{"formula": "zinc-blende ZnS", "sg": "F-43m", "case": "magnesium interstitial defect", "xc": "r2SCAN", "remark": "this charge state isn't settled", "nearest-neighbour Mg–S distance, charge state +1 [Å]": 2.42}